DFT results

Crystal, Space group, Theory, Result
monoclinic Y6ZnTe3Se2, "C2/m, monoclinic", r²SCAN+rVV10, interband ε2 at 0.5 eV 19; interband ε2 at 0.75 eV 14; interband ε2 at 1 eV 17; interband ε2 at 1.25 eV 14; interband ε2 at 1.5 eV 10; interband ε2 at 2 eV 7.0
monoclinic NaAgFeBr5, "C2/c, monoclinic", r²SCAN+U+rVV10, volume 29.8 Å³/atom
orthorhombic LiCaSi2, "Pnma, orthorhombic", DFT-r2SCAN, small-sphere absorption in water over the 400–700 nm range 11 μm²/μm³; small-sphere absorption in water over the 700–1350 nm range 8.2 μm²/μm³
orthorhombic YCuZn3, "Cmcm, orthorhombic", DFT-r2SCAN, CIELAB lightness 86; redness (a*) 1; CIE 1976 b* coordinate 23; chroma (C*ab) 23
trigonal KLiMnBr6, "P312, trigonal", DFT-HSE06, theoretical Eg 1.24 eV
Ba2PdO2F2, I4/mmm, DFT-r2SCAN, interband ε2 at 3 eV 2.0; interband ε2 at 5 eV 1.6
CaSn3S4, Cmmm, DFT-r2SCAN, theoretical Eg 0.00 eV
monoclinic Cu2WO5, "C2/m, monoclinic", DFT-r2SCAN, number of electrons in occupied 3d states per Cu atom 9.2; mean energy of the filled copper 3d states measured from the valence band edge -2.13 eV; number of electrons in occupied 5d states per W atom 3.2; mean energy of the filled tungsten 5d states measured from the valence band edge -5.32 eV; number of electrons in occupied 2p states per O atom 4.9; mean energy of the filled oxygen 2p states measured from the valence band edge -3.94 eV